First-principles data

* La2AlSi (lanthanum aluminum silicide) (Amm2): optB88-vdW V/N 27.7 Å³ per atom
* HgBe4SSe4 (R3m): hybrid DFT (HSE06) V/N 18.5 Å³ per atom
* Ba2FeF6 (barium iron fluoride) (I4/mmm): DFT (PBEsol) V/N 14.9 Å³ per atom
* HfTa2VC3 (hafnium tantalum vanadium carbide) (R3m), ε_biax = +2% in the (0001) plane: BEEF-vdW V/N 12.6 Å³ per atom
* ZrTaMo2S8 (zirconium tantalum molybdenum sulfide) (Pmm2), ε_biax = +2% in the (010) plane: rev-vdW-DF2 V/N 19.7 Å³ per atom
* Sc4Ir2Zn intermetallic (R-3m): PET-OMat-S (machine-learned potential) V/N 19.3 Å³ per atom
* Hf3NiO (Cmcm): PET-OMat-S (machine-learned potential) V/N 15.6 Å³ per atom
* Y4AuAsSe2 (P2/m), uniaxial strain ε = +0.8% along [010]: SevenNet-l3i5 (machine-learned potential) V/N 25.3 Å³ per atom